Simulation summary

Ni2CoMn3 in P4/mmm, tetragonal by DFT-r2SCAN => theoretical density 7.77 g/cm^3, energy above the convex hull of competing phases 9 meV/atom, atomisation energy per atom 4.23 eV atom⁻¹, N(EF) 0.16 per eV per atom